DFT results

Crystal & Symmetry & Theory & Result \\
\hline
Ba3Ga2O5Cl2 & I4/mmm & DFT-r2SCAN & density 5.69 g/cm³; energy above competing phases 98 meV/atom; cohesive energy 4.97 eV/atom \\
SrGe2 & P42/mmc & DFT-r2SCAN & density 5.04 g/cm³; energy above competing phases 62 meV/atom; cohesive energy 3.69 eV/atom; states at Fermi level 0.28 per eV per atom \\